Simulation summary

Ba3ZnNb2O9 (barium zinc niobate) (P-3m1, #164), N atom occupying an O lattice site, Wyckoff position 6i (0.17, 0.83, 0.68), at the chemical potential limit that most favours the defect
functional: r2SCAN with HSE06 band edges
remark: further charges may be stable
energy of defect formation with the Fermi level at the gap centre: 2.08 eV

K2Te3 (potassium tritelluride) (Pnma, #62), Sb atom occupying a Te lattice site, Wyckoff 4c, x = 0.38, y = 0.25, z = 0.19, in the chemical potential limit that most favors the defect
functional: r2SCAN+rVV10 with HSE06 band edges
remark: further charges may be stable
energy of defect formation with the Fermi level at the gap centre: 0.65 eV

SrBiS2F (P4/nmm), Bi vacancy, in the growth that favours it most
functional: r2SCAN+rVV10 with HSE06 band edges
remark: By its imaginary polar vibration the perfect crystal would distort at 0 K, and these numbers are for the undistorted form
energy of defect formation with the Fermi level at the gap centre: 1.09 eV

Ga4LaNaS8 (Fddd, #70), Zr atom occupying a La lattice site, Wyckoff 8a (0.12, 0.12, 0.12), at the chemical potential limit that most favors the defect
functional: r2SCAN with HSE06 band edges
energy of defect formation with the Fermi level at the gap centre: 1.02 eV

Cu2MgGeTe4 (I-42m), Ge on Mg's site, in the growth that favours it most
functional: r2SCAN+rVV10 with HSE06 band edges
remark: further charges may be stable
energy of defect formation with the Fermi level at the gap centre: 0.71 eV

Cd2O3Zn (Imm2, #44), Cr atom occupying a Zn lattice site, Δμ at the growth limit of lowest defect ΔH_f
functional: r2SCAN with HSE06 band edges
remark: further charges may be stable; Its formation energy is below zero at every Fermi level, so either the crystal takes up this defect in bulk, or a competing phase that would limit it isn't listed
energy of defect formation with the Fermi level at the gap centre: -1.40 eV

OTeZr (P4/nmm, #129), O self-interstitial, Δμ at the growth limit of lowest defect ΔH_f
functional: r2SCAN+rVV10 with HSE06 band edges
remark: further charges may be stable
energy of defect formation with the Fermi level at the gap centre: 1.91 eV

orthorhombic BiSbSe3 (Pnma), Se on Sb's site, in the growth that favours it most
functional: r2SCAN+rVV10 with HSE06 band edges
energy of defect formation with the Fermi level at the gap centre: 0.91 eV